HSE06@PBE gives the (110) face of Pb3S2Se in I4/mmm, #139 (slab thickness = 9.1 Å) an ionization potential of 4.83 eV. In the lab, Al (Fm-3m) shows a mean surface energy of 1.14 J/m² (in ultra high vacuum or helium). PW91 gives the (10-10) face of hexagonal close-packed Al (slab thickness = 4.9 Å) (remark: doubtful: it includes the strain energy of another functional's geometry) a surface energy of 0.69 J/m^2. When MoS2 (P63/mmc) is measured, the electron affinity is 4 eV. rVV10 gives an isolated sheet of 3R-MoS2 in R3m, #160 (3L) (remark: doubtful) an EA of 4.52 eV. PBEsol predicts that NbRuAl2 in I-4m2 has a cell parameter a of 3.946 angstrom, a unit-cell parameter c of 7.683 angstrom, a calculated density of 6.884 g/cc, an average distance from each atom to its closest neighbor of 2.753 angstrom and a minimum interatomic distance of 2.753 angstrom. SCAN predicts that a Sb substitutional on Cd in CsCdBr3 in P63/mmc, #194 (1/6 substitution) (remark: doubtful: it includes the strain energy of another functional's geometry) has a ΔE_sub of 3.18 eV. PBE predicts that neutral interstitial C in Sn3In in Pm-3m, #221 (32-atom simulation cell) has a maximum change in position of a host atom of 0.398 angstrom. HSE06 predicts that In2AlAs3 in P3m1, #156 has a theoretical maximum gap around the Fermi energy of 0.887 eV and a theoretical HOMO-LUMO gap of 0.887 eV. PET-OMat-S (machine-learned potential) gives Li2CdSiGe2 in R3m, #160 a volume of 19.4 Å³/atom.